[r2SCAN+rVV10] LaPd3 (100) (Pm-3m)/InGaSb2 (001) (P-4m2) [zincblende (100)] (remark: this method failed a lab check: work of separation): work of separation = 2.27 J/m²
[r2SCAN+rVV10] Ba3W2O9 (01-12) (R-3c)/CuGaS2 (110) (I-42d): work of separation = 0.686 J/m², shortest distance across = 1.89 Å, interface dipole = -1.65 eV
[r2SCAN+rVV10] ThN (100) (Fm-3m)/BaS (100) (Fm-3m) (remark: this method failed a lab check: work of separation): work of separation = 0.739 J/m²
[r2SCAN+rVV10] CuZn (110) on top of ε-TaN-type TaN (11−20): work of separation = 1.70 J/m², work of adhesion (at most twice the metal's surface energy) = 1.70 J/m², contact angle = 86.8 degrees, spacing = 1.95 Å
[r2SCAN+rVV10] PtGe2 (010) (Pnnm)/KF (100) (Fm-3m) (remark: this method failed a lab check: work of separation): work of separation = 0.288 J/m²
[r2SCAN+rVV10] Pd2Si (10-10) (P-62m)/Cu (110) (Fm-3m), fit 2: work of separation = 3.40 J/m², shortest distance across = 2.41 Å, contact potential = 0.131 eV
[r2SCAN+rVV10] CaNb2O6 (110) (Pbcn)/La2Si2O7 (011) (P21/c): work of separation = 1.23 J/m², shortest distance across = 1.95 Å, interface dipole = 2.05 eV
[r2SCAN+rVV10] HoRh (111) (Pm-3m)/Zn (0001) (P63/mmc): work of separation = 2.91 J/m², shortest distance across = 2.47 Å, contact potential = -0.267 eV
[r2SCAN+rVV10] CuScS2 (11-20) (P3m1)/SrTiN2 (001) (P4/nmm): work of separation = 1.00 J/m², shortest distance across = 2.10 Å, interface dipole = 2.66 eV
[r2SCAN+rVV10] LaOF (001) (P4/nmm)/MoSe2 (0001) (P63/mmc): work of separation = 0.374 J/m², shortest distance across = 2.97 Å, interface dipole = -0.0164 eV
[r2SCAN+rVV10] RbLaO2 (0001) (R-3m)/BN (0001) (P63/mmc): work of separation = 0.183 J/m², shortest distance across = 3.41 Å, interface dipole = -0.0987 eV
[r2SCAN+rVV10] K2O (111) (Fm-3m)/GaAs (111)B (F-43m), fit 2: work of separation = 1.36 J/m², shortest distance across = 1.78 Å, interface dipole = -2.98 eV
[r2SCAN+rVV10] Bi(0001) on Ta2O5(110) (B-type pentoxide structure) (remark: this method failed a lab check: a work of adhesion's change between two substrates): work of separation = 0.420 J/m², work of adhesion (at most twice the metal's surface energy) = 0.418 J/m², contact angle = 69.9 degrees
[r2SCAN+rVV10] KSmS2 (10-14) (R-3m)/InP (110) (F-43m): work of separation = 0.618 J/m², shortest distance across = 2.61 Å, interface dipole = -1.48 eV
[r2SCAN+rVV10] Mo2C (101) (Pbcn)/NaYS2 (0001) (R-3m) (remark: this method failed a lab check: work of separation): work of separation = 1.07 J/m²
[r2SCAN+rVV10] Ti2AlN (0001) (P63/mmc)/ZrMo2 (111) (Fd-3m): work of separation = 5.68 J/m², shortest distance across = 2.78 Å, contact potential = 0.212 eV